{"formula": "4H-silicon carbide", "case": "phosphorus substituting for silicon adjacent to vanadium substituting for silicon, 4H polytype, charge 0, spin 1, on the quasi-cubic site of Si and the quasi-cubic site of Si, about C1 symmetry, nucleus: V with 4 C at 2.01 to 2.06 Å, part of the defect and with the most spin", "xc": "DD-PBE0 on HSE06 geometries", "remark": "transition-metal guests' couplings missed their lab check; the orbital term is left out, and may be large", "A_iso(⁵¹V) [MHz]": -66.2, "A_dip(⁵¹V) (A∥ = A_iso + 2A_dip) [MHz]": 7.79}